GGA-PBEsol predicts that LiVSe2 (space group R3m) (+1.5% biaxial strain in the (0001) plane, other dimensions held) (remark: doubtful) has an electron band mass of 1.05 mₑ. GGA-PBEsol predicts that YAuO<sub>2</sub> (space group P6<sub>3</sub>/mmc) (+1.5% [11-20] uniaxial strain) (remark: without LO-TO splitting) has a highest optical phonon frequency at Γ of 683 cm-1. rVV10 gives C<sub>8</sub>O<sub>4</sub>Se<sub>2</sub> (space group Pca2<sub>1</sub>) a lowest Γ-point phonon frequency excluding acoustic modes (imaginary reported as negative) of 20.92 cm-1. SCAN+rVV10 gives Co<sub>4</sub>Ni<sub>3</sub>Ir (space group P2/m) a density of states N(E) averaged over approximately E<sub>F</sub> ± 0.2 eV of 0.802 states/eV per atom, a spin polarization ratio near the Fermi energy of -51.81 % and a maximum spin magnetic moment on a single atom of 2.001 μ_B. LDA predicts that FeC4O4 (space group Ibam) has a theoretical E<sub>gap</sub> of 2.10 eV. MACE-MPA-0 (machine-learned potential) gives YTaN<sub>2</sub>O (space group P4mm) (at 10 GPa) a B<sub>0</sub> of 155 GPa. r²SCAN predicts that LaHgGa (space group P6<sub>3</sub>/mmc) has an atomic volume of 25.5 Å^3/atom. PET-MAD-S 1.6 (machine-learned potential) predicts that GaBP<sub>2</sub> (space group P3m1) ((11-20) biaxial strain, ε = +0.8%) has an elastic strain energy of 1.791 meV per atom and an average in-plane normal stress (+ tensile, − compressive) of 2.223 GPa. r²SCAN gives Nb<sub>2</sub>CoIr (space group Pmn2<sub>1</sub>) ((010) biaxial strain, ε = -3%) a theoretical E<sub>gap</sub> of 0.00 eV. BEEF-vdW gives TiMnO<sub>4</sub> (space group P2<sub>1</sub>/c) ((001) biaxial strain, ε = +2%) a net spin moment of 0.00 μ_B/atom. r²SCAN gives Na<sub>2</sub>HI (space group P4/mmm) a theoretical direct band gap of 3.615 eV. DSH gives C12H12N2Te2 (space group P-1) a theoretical direct band gap of 3.323 eV. GGA-PBEsol predicts that TiMnFePt (space group F-43m) (+2.25% biaxial strain in the (001) plane) has an atomic volume of 13.6 Å^3/atom. LAK gives Lu2TeS (space group R3m) a density of states N(E) averaged over approximately E<sub>F</sub> ± 0.2 eV of 0.150 states/eV per atom and a Fermi-surface average of v<sub>F</sub> of 3.697 10⁵ m/s. PET-MAD-S 1.6 (machine-learned potential) gives Cs<sub>6</sub>H<sub>4</sub>ClF (space group C2/m) (remark: without LO-TO splitting) a highest optical phonon frequency at Γ of 684 cm-1. WC predicts that ordered Si<sub>0.5</sub>Sn<sub>0.5</sub> (space group Fm-3m) (remark: doubtful: it includes the strain energy of another functional's geometry) has an energy difference ΔE with respect to the P3m1 phase of 130.7 meV per atom. AM05 predicts that ZrNi<sub>2</sub>Sb (space group P6<sub>3</sub>/mmc) has a density of states N(E) averaged over approximately E<sub>F</sub> ± 0.2 eV of 0.734 states/eV per atom. PBE0 predicts that LiRhSe<sub>2</sub> (space group P-3m1) (at 16 GPa) has a theoretical E<sub>gap</sub> of 1.36 eV. MACE-MPA-0 (machine-learned potential) gives Mn4FeRu3Ni4In4 (space group P-43m) an isotropic shear modulus μ (Hill approximation) of 43.52 GPa, a VRH-averaged elastic modulus E of 118.2 GPa, a stiffness matrix element C11 of 161.7 GPa, a stiffness matrix element C12 of 126.5 GPa, a stiffness matrix element C44 of 78.50 GPa and a VRH Poisson's ratio of 0.357. r²SCAN predicts that Ag2CuF4 (space group Cmce) (+1% biaxial strain in the (001) plane, other dimensions held) has a ⟨d<sub>NN</sub>⟩ of 2.038 Å, a shortest Ag nearest-neighbour distance of 2.407 Å and a longest Ag–neighbour distance in the first coordination sphere of 2.524 Å. GGA-PBEsol gives Eu4GeSTe4 (space group I4mm) a net spin moment of 2.79 μ_B/atom. r²SCAN predicts that Cu8Si (space group I4/mmm) has a length of lattice vector a of 7.580 Å, a length of lattice vector c of 3.620 Å, a density ρ of 8.567 g/cm³ and a ⟨d<sub>NN</sub>⟩ of 2.509 Å. HISS gives BaSrPb (space group P4/nmm) a Debye temperature from elastic constants of 147.4 K. HSE06 predicts that ordered PbS<sub>0.125</sub>Se<sub>0.875</sub> (space group P-6m2) has an electron band mass of 0.24 mₑ. GGA-PBEsol gives beta-germanium nitride (+3.6% shear, axes [1-100] and [11-20]) (remark: doubtful: two programs disagree under PBEsol) an orientationally averaged effective hole mass (harmonic average) of 6.799 mₑ. BEEF-vdW predicts that W<sub>2</sub>MoNi (space group Fm-3m) (at the lattice parameters of Ti<sub>2</sub>MoNi) has a net spin moment of 0.00 μ_B/atom. LDA gives Sr4Ag6AlGa (space group Fmm2) a density of states N(E) averaged over approximately E<sub>F</sub> ± 0.4 eV of 0.553 states/eV per atom. PET-OMAD-S (machine-learned potential) gives BaTl<sub>2</sub>O<sub>4</sub> (space group Cmcm) (+0.5% [001] uniaxial strain) an atomic volume of 15.6 Å^3/atom. mBJ predicts that YGeTaO<sub>6</sub> (space group P312) has an orientationally averaged effective hole mass (harmonic average) of 2.557 mₑ and a median optical transition energy of 10.52 eV. HSE12s gives Ti<sub>2</sub>PdSb<sub>3</sub> (space group P-4m2) a density of states N(E) averaged over approximately E<sub>F</sub> ± 0.2 eV of 0.428 states/eV per atom. LDA gives Sr2SnI6 (space group R-3m) (at 2 GPa) an atomic volume of 37.1 Å^3/atom. HSE06 gives Pt<sub>5</sub>AlGe (space group P4/mmm) a lowest Γ-point phonon frequency excluding acoustic modes (imaginary reported as negative) of 70.41 cm-1.